First-principles data

With PET-OMAD-S (machine-learned potential), we obtain for the tin silicide Sn7Si [I-42m] a volume of 25.5 A^3/atom.
With mBEEF, we obtain for the lead mercury selenide Pb6HgSe7 [I4/mmm] a volume of 29.0 A^3/atom.
Calculations on Zr6GaAl intermetallic [P-6m2] with PBEsol yield a single-crystal elastic constant C33 of 187.1 GPa, a single-crystal elastic constant C44 of 51.14 GPa, a Poisson's ratio (Voigt–Reuss–Hill average) of 0.316, a polycrystalline longitudinal elastic wave velocity vl of 5.014 km/s, a vt (polycrystal) of 2.602 km/s and a θD from elastic constants of 318.7 K.
Calculations on the gallium aluminum nitride GaAlN2 [R-3m] (at 4 GPa) with DD-RSH-CAM yield a theoretical lowest direct bandgap of 5.039 eV.
Calculations on the lithium indium aluminum sulfide Li2InAlS4 [I-4] with r²SCAN+D3(BJ) yield an orientationally averaged effective hole mass (harmonic average) of 0.931 m_0 and a highest zone-center phonon frequency of the computed cell of 440.1 1/cm.
Calculations on Sc3CoNi2 intermetallic [P4/mmm] with r2SCAN (remark: doubtful; without LO-TO splitting) yield a highest optical phonon frequency at Γ of 279 1/cm.
With HSE06, we obtain for Ni2Cd3 intermetallic [P-3m1] a theoretical bandgap of 0.00 eV.
Calculations on BaCaAuGa intermetallic [R3m] with PBEsol (remark: doubtful) yield a mean Fermi speed of 3.466 10⁵ m/s.
With rMS-RPBEl, we obtain for the calcium copper phosphide CaCu4P2 [R-3m] (remark: doubtful: it includes the strain energy of another functional's geometry) a ΔHf of -0.39 eV/atom.
Calculations on LiMgZrAu intermetallic [F-43m] with PBEsol on HSE06 bands + SOC yield a mean mobility of electrons over crystal directions at room temperature of 273.3 cm² V⁻¹ s⁻¹ and a hole mobility μh at room temperature (averaged over directions) of 581.8 cm² V⁻¹ s⁻¹.
With HSE06, we obtain for Ti8CO [Fm-3m] a theoretical bandgap of 0.00 eV.
Calculations on In3Al2AsN2P2 [Cm] with PET-OMAD-S (machine-learned potential) yield a bulk modulus B of 91 GPa.